DFT results

[rev-vdW-DF2] Al(N(CH3)2)2* + ScCl3* → Al(N(CH3)2)2Cl* + ScCl2* on the Al/Sc-terminated Al3Sc(111) surface: transition-state Sc–Cl bond length for the bond being broken = 3.35 angstrom, Al-Cl bond length in the transition state (forming bond) = 2.37 angstrom, magnitude of the imaginary frequency at the transition state in the rigid-slab approximation = 43 cm-1, zero-point energy correction to the forward activation energy = 0.00 eV